First-principles data

LaNiSi [I41md], (110) surface, 4.4 Å film / DFT-PBEsol / density of states within about 0.2 eV of the Fermi level: 0.861 states/eV per atom